DFT results

Formula  Symmetry  Theory  Mean atomic volume [A^3/atom]
ordered Mg$_{0.5}$Zn$_{0.5}$O  I4$_{1}$/amd  GGA-PBEsol  9.5